Simulation summary

gaseous Co(CO)(NO)(PMe3)⁺, doublet, cation of: carbonyl(nitrosyl)(trimethylphosphine)cobalt; ωB97X-D3(BJ); Hirshfeld α−β population summed over the NO ligand -0.82; Hirshfeld spin population on the PMe3 ligand 0.03